DFT results

Crystal & Symmetry & System & Functional & Remark & Result \\
\hline
Ti-substituted Pca2₁ HfO$_{2}$, 6.25% of cation sites & - & (001) film, ε$_{xx}$ = ε$_{yy}$ = -2%, single SQS cell (Hf$_{30}$Ti$_{2}$O$_{64}$), lowest unconstrained switching pathway found, 32 f.u. switched & r2SCAN & not checked against measurements; the path passes a structure below both polar states & switching barrier 31.8 meV per formula unit \\
RP-structured Sr$_{3}$Hf$_{2}$O$_{7}$ & - & (001) film at +2% biaxial strain, space group Cmc21, the ideal Ruddlesden-Popper cell's axes a ≤ b & LDA & not checked against measurements & mean polar displacement of Hf along a 0.027 Å; mean polar displacement of Hf along b 0.027 Å; mean polar displacement of Hf along c 0.000 Å; ionic polarization from formal charges 7.8 μC/cm² \\
interstitial H in a stack of amorphous HfO2 and amorphous SiO2 between TiN(001) electrodes with 1.7 more O per nm² & - & 10.9 Å from the electrode's outer plane at interface 1 (with the amorphous HfO2) and 1.4 Å from the boundary between the oxides, in the amorphous HfO2, 8.6×10¹³ per cm² & LAK & one site in one model & number of Bader electrons that the electrode gains from the defect -0.52; Bader charge of the H atom -0.58 e \\
Si$_{2}$N$_{2}$O in non-crystalline form & - & reaction Si-N + HF → Si-F + H-N of one molecule with one Si-N bond, molecular precursor state for attack at Si bonded to 4 N, leaving N bonded to 3 Si at 115° and 154° to the target bond, a single 1.75 Å bond selected for low TS energy & r²SCAN+rVV10 & a learned potential made the glass & Bader charge of the attacked Si 3.10 e; Bader charge of the leaving N -2.25 e; Bader charge of the molecule's F -0.80 e; Bader charge of the transferred H 0.71 e \\
amorphous In-Ga-Zn oxide (In:Ga:Zn = 1:3:2) & - & O atom (bonded to 2 Ga and 2 Zn at 1.89 to 2.12 Å), defect-free, quenched sample 3 & r2SCAN & such values missed their lab check; a learned potential made the glass & quadrupole coupling C_Q of ¹⁷O -3.68 MHz; field-gradient asymmetry η 0.76 \\
cyclo[CH(SiCl$_{2}$)CHCHCHCH]_ads → Cp_ads + SiCl$_{2}$_ads on IrSi(011) (Si termination, b < a < c) & - & - & harmonic transition-state theory on r²SCAN+rVV10//rev-vdW-DF2 & the same calculation in rev-vdW-DF2 missed its lab check on barriers & log10 of the forward rate constant in s⁻¹ (200 °C) 0.7; log10 of the forward rate constant in s⁻¹ (300 °C) 3.0; log10 of the forward rate constant in s⁻¹ (400 °C) 4.7; log10 of the backward rate constant in s⁻¹ (300 °C, per site at unit coverages) 5.3 \\
titanium disilicide & Fddd & Si-rich by 0.2 at.%, a < b < c & RPBE + transition-state theory with r²SCAN vibrations & the same calculation in r2SCAN missed its lab check on diffusion in compounds; leaves out a mechanism that could be faster; a lower path may exist & Arrhenius activation energy at 300 °C of the net-transport (not tracer) diffusivity of Si (along b) 1.70 eV; log10 of the net-transport (not tracer) diffusivity of Si in cm²/s at 100 °C (along b) -25.7; log10 of the net-transport (not tracer) diffusivity of Si in cm²/s at 300 °C (along b) -17.7; log10 of the net-transport (not tracer) diffusivity of Si in cm²/s at 400 °C (along b) -15.5 \\
alpha-quartz SiO2 & P3221 & C on Si's site next to a vacancy of O, charge -1, spin 1/2, about C1 symmetry, nucleus: Si with 5 O at 1.64 to 1.88 Å, 2.79 Å from the atom with the most spin & r²SCAN on HSE06 geometries & the isotropic part lacks core polarization & isotropic ²⁹Si hyperfine coupling a -80.9 MHz; axial ²⁹Si hyperfine coupling b (A∥ = a + 2b) -3.95 MHz \\
amorphous In-Ga-Zn oxide (In:Ga:Zn = 3:1:1) & - & O atom (bonded to 3 In and 1 Zn; 3.47 Å from the defect) at interstitial H (charge -1; as a hydroxyl; nearest metals In at 2.7 Å, In at 2.8 Å, In at 2.9 Å, In at 3.0 Å and Zn at 3.1 Å) & HSE06 on r²SCAN geometries & such values missed their lab check; a learned potential made the glass; metals trap two of the electrons, and in HSE06 such forms are almost never as stable as charge +1; includes a lasting rearrangement of the glass & quadrupole coupling C_Q of ¹⁷O 1.77 MHz \\
rutile TiO$_{2}$ with 2 Ti replaced by Ga and 1 oxygen vacancy in a supercell of 8 formula units & - & lowest-energy configuration sampled, (001) thin film at 0% biaxial epitaxial strain, space group P1, axes referred to ideal rutile with a ≤ b, monodomain at 0 K and constant strain & PBEsol & the same calculation in r2SCAN+rVV10 missed its lab check; functionals disagree on whether it's polar; the cell is polar, so this may be a frozen ferroelectric's response; undoped rutile TiO2 comes out much too soft & permittivity between fields of ±1 MV/cm (normal to the film) 59.2; polarization induced by 1 MV/cm (normal to the film, in the stiffer sense) 5.07 μC/cm²; energy density stored at 1 MV/cm (normal to the film, in the stiffer sense) 2.51 J/cm³ \\
a-InGaZnO (In:Ga:Zn = 1:1:4) & - & Zn atom (with a share of the trapped electrons; neighbours O at 2.00, 2.01 and 2.03 Å; nearest metal Zn at 2.58 Å; 3.85 Å from the defect) at interstitial H (charge -1; as a hydroxyl; nearest metals Zn at 2.5 Å, In at 2.5 Å, Zn at 2.6 Å, Zn at 2.6 Å and In at 2.7 Å) & HSE06 ΔSCF on r²SCAN geometries & not checked against measurements; a learned potential made the glass; it may ionize in a larger cell; metals trap two of the electrons, and in HSE06 such forms are almost never as stable as charge +1; includes a lasting rearrangement of the glass; without the cell's charged background, about 0.2 eV higher per unit of positive charge & core-level Zn 2p binding-energy shift (relative to its element's mean in the defect-free film) -0.30 eV \\
Ag(111)-supported Pt2 cluster & - & lowest-energy structure found, unreacted with the surface & RPBE & the same calculation in r2SCAN+rVV10 missed its lab check & binding energy per atom against isolated adatoms (positive if bound) 0.27 eV; energy to detach one atom as an isolated adatom 0.54 eV; energy per atom relative to the bulk metal 1.37 eV; binding energy per atom against free atoms (positive if bound) 3.46 eV \\